First-principles data

HISS predicts that Ta5Au in Cmmm has a near-Fermi-level density of states (DOS, window half-width ≈ 0.2 eV) of 0.709 states/eV per atom.